Calculated properties

## monoclinic O<sub>2</sub>Zr, substitutional Rh on the Zr site, charge +2, spin 3/2, about C1 symmetry, nucleus: O with 4 Zr at 2.16 to 2.32 Å, 4.81 Å from the atom with the most spin
r2SCAN on HSE06 geometries results
remark: a lower, rearranged state exists; in a test radical the isotropic part was over 25% off the all-electron value
isotropic ¹⁷O hyperfine coupling a: -2.18 MHz
axial ¹⁷O hyperfine coupling b (A∥ = a + 2b): -1.75 MHz